DFT results

Q: What does DFT-r2SCAN give for VMo6 [R-3m]?
A: The electrons per atom (filled shells, V 3d) is 3.8, the band centre from the Fermi level (filled shells, V 3d) is -1.93 eV, the electrons per atom (filled shells, Mo 4d) is 5.2 and the band centre from the Fermi level (filled shells, Mo 4d) is -2.82 eV.